Q: What does r2SCAN + spin-orbit coupling give for holes in KLiYF5 (P21/c) (remark: The holes are so heavy that they may hop rather than move in bands, which the calculation assumes)?
A: The highest power factor over relaxation time (300 K) is 13 ×10¹⁰ W/(m K² s), the highest power factor over relaxation time (600 K) is 11 ×10¹⁰ W/(m K² s) and the highest power factor over relaxation time (900 K) is 9.2 ×10¹⁰ W/(m K² s).

Task: estimate the DFT (r2SCAN) result for the O 1s XPS peak of bismuth titanium oxide Bi12TiO20 (I23) (reference: IrO2, in space group 136).
Answer: binding energy from the valence band top 527.99 eV, binding energy shift -2.01 eV, initial state part of the shift -2.84 eV and screening part of the shift 0.83 eV

Q: What does PBEsol+U give for FePdTeO6 (P42nm)?
A: The largest shear thickness coupling k2 is 1.5 %, the largest clamped film e31f is 0.65 C/m² and the largest harvesting figure is 2.3 GPa.

Q: What does DFT (r2SCAN) give for the rubidium dysprosium oxide RbDyO2 (R-3m) (for T = 300 K)?
A: The median speed (heat carriers along the best direction) is 1.9 km/s and the median lifetime (heat carriers along the best direction) is 8.1 ps.